DFT results

Compound, Space group, Theory, Result
monoclinic Y5Zr, Cm, r2SCAN meta-GGA, closest Y–Zr contact distance 3.36 Å; dNN(Y–Y) 3.38 Å
orthorhombic LaNi2PN, Cmcm, r2SCAN meta-GGA, closest Ni–N contact distance 2.01 Å; closest Ni–P contact distance 2.31 Å; closest La–N contact distance 2.52 Å
V2MnRh9, P4/mmm, r2SCAN meta-GGA, closest V–Rh contact distance 2.60 Å; dNN(Rh–Rh) 2.65 Å; closest Mn–Rh contact distance 2.68 Å
tetragonal Tl2CdGeS4, I-42m, r2SCAN+rVV10, closest Ge–S contact distance 2.24 Å; closest Cd–S contact distance 2.57 Å; closest Tl–S contact distance 3.22 Å
triclinic C9H10N2S2, P-1, r2SCAN+rVV10, closest H–N contact distance 1.03 Å; closest C–H contact distance 1.08 Å; closest C–N contact distance 1.29 Å; dNN(C–C) 1.38 Å; closest C–S contact distance 1.67 Å
tetragonal Ta4Mn, I4/m, r2SCAN meta-GGA, closest Ta–Mn contact distance 2.68 Å
monoclinic Ag5MnCl12, C2/m, r2SCAN+rVV10, closest Mn–Cl contact distance 2.29 Å; closest Ag–Cl contact distance 2.41 Å
BaCuInP2, C2/m, r2SCAN meta-GGA, closest Cu–P contact distance 2.42 Å; closest In–P contact distance 2.56 Å; closest Ba–P contact distance 3.16 Å
orthorhombic Mg14NbGa, Amm2, r2SCAN meta-GGA, closest Mg–Nb contact distance 3.03 Å; closest Mg–Ga contact distance 3.04 Å; dNN(Mg–Mg) 3.05 Å
cubic Th2Rh6B, Fm-3m, r2SCAN meta-GGA, closest Rh–B contact distance 2.12 Å; closest Th–Rh contact distance 2.95 Å
tetragonal TiNi12Zn3, P4/mmm, r2SCAN meta-GGA, closest Ni–Zn contact distance 2.49 Å; dNN(Ni–Ni) 2.50 Å; closest Ti–Ni contact distance 2.51 Å
LaTaN2S, P4mm, r2SCAN meta-GGA, closest Ta–N contact distance 2.05 Å; closest Ta–S contact distance 2.36 Å; closest La–N contact distance 2.44 Å
Rb2NaSbCl6, P21/c, r2SCAN+rVV10, closest Sb–Cl contact distance 2.65 Å; closest Na–Cl contact distance 2.73 Å; closest Rb–Cl contact distance 3.27 Å
orthorhombic Y2IrP, Amm2, r2SCAN meta-GGA, closest Ir–P contact distance 2.68 Å; closest Y–Ir contact distance 2.89 Å; closest Y–P contact distance 2.91 Å
Zr2TiNi2Pd2As4, Pm, r2SCAN meta-GGA, closest Ni–As contact distance 2.36 Å; closest Pd–As contact distance 2.50 Å; closest Ti–As contact distance 2.50 Å; closest Zr–As contact distance 2.71 Å; closest Zr–Ni contact distance 2.72 Å
AgInSbS4, Imma, r2SCAN meta-GGA, closest Ag–S contact distance 2.50 Å; closest In–S contact distance 2.62 Å; closest Sb–S contact distance 2.64 Å
tetragonal Ti3CrIr2, P4/mmm, r2SCAN meta-GGA, closest Ti–Cr contact distance 2.60 Å; closest Ti–Ir contact distance 2.66 Å
triclinic C20H13BrO5, P-1, r2SCAN+rVV10, closest C–H contact distance 1.08 Å; closest C–O contact distance 1.21 Å; dNN(C–C) 1.37 Å; closest C–Br contact distance 1.90 Å
Na4PmTb3Te8, R-3m, r2SCAN+rVV10, closest Tb–Te contact distance 3.09 Å; closest Pm–Te contact distance 3.14 Å; closest Na–Te contact distance 3.18 Å
rhombohedral TlMn3(CO3)4, R32, r2SCAN+U, closest C–O contact distance 1.28 Å; closest Mn–O contact distance 2.11 Å; closest Tl–O contact distance 2.53 Å
SrCrReO6, P312, r2SCAN+U, closest Re–O contact distance 1.88 Å; closest Cr–O contact distance 1.97 Å; closest Sr–O contact distance 2.53 Å
cubic Rb2MnF6, -, r2SCAN+U, closest Mn–F contact distance 1.81 Å; closest Rb–F contact distance 3.01 Å
orthorhombic Mg2PtZn, Cmcm, r2SCAN meta-GGA, dNN(Zn–Zn) 2.48 Å; closest Pt–Zn contact distance 2.53 Å; closest Mg–Pt contact distance 2.67 Å
monoclinic MnAlTe4, P2/m, r2SCAN+rVV10, closest Mn–Te contact distance 2.70 Å; closest Al–Te contact distance 2.76 Å
orthorhombic Cr2SeSBr2, Pmm2, r2SCAN+rVV10, closest Cr–S contact distance 2.41 Å; closest Cr–Se contact distance 2.47 Å; closest Cr–Br contact distance 2.51 Å
tetragonal La2Cu4Al3Sn, P-4m2, r2SCAN meta-GGA, closest Cu–Al contact distance 2.47 Å; closest Cu–Sn contact distance 2.62 Å; closest La–Cu contact distance 3.28 Å
Sr4Ta3VO12, Im-3m, r2SCAN+U, closest Ta–O contact distance 1.96 Å; closest V–O contact distance 2.06 Å; closest Sr–O contact distance 2.84 Å
rhombohedral Na4SmTm3Te8, R-3m, r2SCAN+rVV10, closest Tm–Te contact distance 3.05 Å; closest Sm–Te contact distance 3.11 Å; closest Na–Te contact distance 3.16 Å
orthorhombic CeCl2F2, Cmmm, r2SCAN+rVV10, closest Ce–F contact distance 2.27 Å; closest Ce–Cl contact distance 2.77 Å
triclinic FeV2S4, P1, r2SCAN meta-GGA, closest Fe–S contact distance 2.29 Å; closest V–S contact distance 2.33 Å
cubic AgSc2S4, Fd-3m, r2SCAN meta-GGA, closest Ag–S contact distance 2.49 Å; closest Sc–S contact distance 2.57 Å
Na6MgS4, P63mc, r2SCAN meta-GGA, closest Mg–S contact distance 2.42 Å; closest Na–S contact distance 2.74 Å